Simulation summary

| Compound | Case | Theory | Remark | Result |
|---|---|---|---|---|
| Ta(NH)F₃* dissociation into TaF₃* + NH* on the nitrogen-terminated (101̄1) surface of ε-TaN | - | r2SCAN+rVV10//rev-vdW-DF2 | the same calculation in rev-vdW-DF2 missed its lab check; the saddle has no imaginary mode on a rigid slab | activation energy from the adsorbed reactant 0.68 eV |
| CF₂CCHC(CF₂)O_ads → CFCCHC(CF₂)O_ads + F_ads on aluminum-terminated theta-phase CuAl₂(001) | - | rev-vdW-DF2 | this method missed its lab check | activation energy from the adsorbed reactant 0.13 eV |
| CH₃CH(a) → CH₃C(a) + H(a) on RhAl(110)-Al/Rh | - | r2SCAN+rVV10//rev-vdW-DF2 | the same calculation in rev-vdW-DF2 missed its lab check | activation energy from the adsorbed reactant 0.59 eV |
| SiI₂ loss from the ring (cyclo[CH(SiI₂)CHCHCHCH]* → (Cp)* + SiI₂*) on the Si-terminated (011) face of IrSi with axes b < a < c | - | r2SCAN+rVV10//rev-vdW-DF2 | the same calculation in rev-vdW-DF2 missed its lab check | activation energy from the adsorbed reactant 0.67 eV |
| CH₂CHCHCH₂O* → CH₂CHCHCH₂* + O* on Ru(101̄5) | - | optB88-vdW//rev-vdW-DF2 | the same calculation in rev-vdW-DF2 missed its lab check | activation energy from the adsorbed reactant 0.79 eV |
| the reaction CCHCHCHC* → CHCHCHC* + C* on Ru/Si-terminated CsCl-type RuSi(110) | - | RPBE//rev-vdW-DF2 | - | activation energy from the adsorbed reactant 1.73 eV |
| MoO₂(C₂H₅)Cl(ads) → MoO₂Cl(ads) + C₂H₅(ads) on Mo(110) | - | rev-vdW-DF2 | this method missed its lab check; the barrier may be too low, as DFT didn't follow the whole path; an earlier saddle may be higher | activation energy from the adsorbed reactant 0.36 eV |
| the reaction Mo((CH3)3CN)2(N(CH3)2)(NH2)* → Mo((CH3)3CN)2(N(CH3)2)* + NH2* on Mo/N-terminated β-Mo2N(001) | - | RPBE//rev-vdW-DF2 | the program warned about an electronic state | activation energy from the adsorbed reactant 0.88 eV |
| reaction Al(CH3CH(CH2)CH3)(N(CH3)2)* → Al(N(CH3)2)* + CH3CH(CH2)CH3* on Al-terminated Al3Ta(110) | - | r2SCAN+rVV10//rev-vdW-DF2 | the same calculation in rev-vdW-DF2 missed its lab check | activation energy from the adsorbed reactant 1.14 eV |
| SiBrCH₃* → SiCH₃* + Br* on the Si-terminated tetragonal MoSi₂(112) surface | - | optB88-vdW//rev-vdW-DF2 | the same calculation in rev-vdW-DF2 missed its lab check | activation energy from the adsorbed reactant 0.22 eV |
| the reaction CH3C(CH2)(CH3)N* → CH3C(CH3)N* + CH2* on W(110) | - | r2SCAN+rVV10//rev-vdW-DF2 | the same calculation in rev-vdW-DF2 missed its lab check | activation energy from the adsorbed reactant 0.53 eV |
| reaction Ti(N(CH3)2)2(NH2)(Cp)* → Ti(N(CH3)2)2(Cp)* + NH2* on N/Ti-terminated TiN(100) | - | optB88-vdW//rev-vdW-DF2 | the same calculation in rev-vdW-DF2 missed its lab check | activation energy from the adsorbed reactant 0.94 eV |
| reaction AlH3(N(CH3)3)* → AlH3* + N(CH3)3* on Al/Ni-terminated NiAl(110) precovered with 12.8 Al per nm² | periodic surface cell of 0.94 square nanometres | rev-vdW-DF2 | this method missed its lab check on clean surfaces' barriers; only an estimate, as no saddle converged | activation energy from the adsorbed reactant 0.61 eV; energy of the activated complex relative to the reactant in the gas phase -0.46 eV |
| formation of Rh* and CO* from Rh(CO)* on Rh(111) precovered with 7.9 × 10¹⁴ O atoms/cm² | periodic surface cell of 1.01 square nanometres | r2SCAN+rVV10//rev-vdW-DF2 | the same calculation in rev-vdW-DF2 missed its lab check on clean surfaces' barriers; the layer rearranges into a higher form than its reference, and a lower one may exist; the search may have missed a lower arrangement of the layer; the slab's lower magnetic state isn't used | activation energy from the adsorbed reactant 0.62 eV; reverse activation barrier from the separately adsorbed products 0.76 eV; ΔΔE_TS (covered − clean, each vs. gas phase) 1.45 eV |
| SiClF₃* → SiClF₂* + F* on the Si-terminated C54-TiSi₂(111) surface | - | r2SCAN+rVV10//rev-vdW-DF2 | the same calculation in rev-vdW-DF2 missed its lab check; DFT didn't follow the whole path | activation energy from the adsorbed reactant 0.85 eV; energy of the activated complex relative to the reactant in the gas phase 0.57 eV |
| loss of a C atom from CNH* to the Si-terminated TaSi₂(101̄2) surface, leaving NH* + C* | - | r2SCAN+rVV10//rev-vdW-DF2 | the same calculation in rev-vdW-DF2 missed its lab check; the barrier may be far too high, as the path may not begin at the reactant's lowest pose | activation energy from the adsorbed reactant 1.24 eV |
| reaction cyclo[CH2CH2CH2CH2CH2]* → cyclo[CH2CH2CH2CH2CH]* + H* on Si-terminated TiSi(210) (axes b < c < a) | - | rev-vdW-DF2 | this method missed its lab check | activation energy from the adsorbed reactant 0.94 eV; energy of the activated complex relative to the reactant in the gas phase 0.40 eV |
| bond scission of adsorbed Al(CH₃)ClF that gives AlClF* and CH₃* on the Al-terminated (110) surface of Al₃Ti | - | r2SCAN+rVV10//rev-vdW-DF2 | the same calculation in rev-vdW-DF2 missed its lab check; the top lies below the separated reactants or products | activation energy from the adsorbed reactant 0.40 eV; energy of the activated complex relative to the reactant in the gas phase -1.59 eV |
| reaction Ir(EtCp)* → Ir(cyclo[C(CHCH3)CHCHCHCH])* + H* on Ir(111) | - | optB88-vdW//rev-vdW-DF2 | the same calculation in rev-vdW-DF2 missed its lab check | activation energy from the adsorbed reactant 0.81 eV |
| SiCl₄(a) → SiCl₃(a) + Cl(a) on NiSi(111)-Ni/Si | - | r2SCAN+rVV10//rev-vdW-DF2 | the same calculation in rev-vdW-DF2 missed its lab check | activation energy from the adsorbed reactant 0.60 eV; energy of the activated complex relative to the reactant in the gas phase 0.17 eV |
| Co(CO)(NO)(ads) → Co(CO)(ads) + NO(ads) on Co(0001) | - | r2SCAN+rVV10//rev-vdW-DF2 | the same calculation in rev-vdW-DF2 missed its lab check; a ligand is bound by another atom than usual | activation energy from the adsorbed reactant 0.36 eV |
| cleavage of hydrogen from surface-bound CH₃NH₂, with CH₃NH and H both staying adsorbed, on Mo₃Si(110) terminated by silicon | - | rev-vdW-DF2 | this method missed its lab check | activation energy from the adsorbed reactant 1.36 eV; energy of the activated complex relative to the reactant in the gas phase 0.07 eV |
| CH₃C(CH₂)CH₃* → CH₃C(CH)CH₃* + H* on Cu(111) | - | rev-vdW-DF2 | this method missed its lab check | activation energy from the adsorbed reactant 1.49 eV; energy of the activated complex relative to the reactant in the gas phase 0.98 eV |
| SiHOC(CH₃)(CHC(CH₃)(O))* → SiOC(CH₃)(CHC(CH₃)(O))* + H* on Co/Si-terminated CoSi(100) | - | RPBE//rev-vdW-DF2 | - | activation energy from the adsorbed reactant 0.41 eV |